First-principles data

| Crystal | Space group | Theory | Result |
|---|---|---|---|
| CdGeN2 | No. 156 | PET-MAD-S 1.6 (machine-learned potential) | mean atomic volume 13.6 Å3/atom |
| ZnY2Se4 spinel | - | PET-OMat-S (machine-learned potential) | ΔE_f -1.52 eV atom⁻¹ |